Simulation summary

orthorhombic MgAl2 (space group Cmcm, no. 63) by PET-OMat-S (machine-learned potential) → heat of formation 0.0 eV/atom